compound, space group, case, theory, remark, ⁹¹Zr anisotropic hyperfine coupling constant b (A∥ = a + 2b) [MHz]
ordered Hf0.5Zr0.5O2, "Pc, no. 7", "Al-W pair (Al_{Zr}–W_{Hf}), polar orthorhombic phase, Hf and Zr in alternate (001) planes, charge -2, spin 3/2, about C1 symmetry, nucleus: Zr with 7 O at 2.05 to 2.24 Å, 3.42 Å from the atom with the most spin", DD-PBE0 on HSE06 geometries, hardly checked against measurements for such a metal; the isotropic part lacks core polarization, 0.29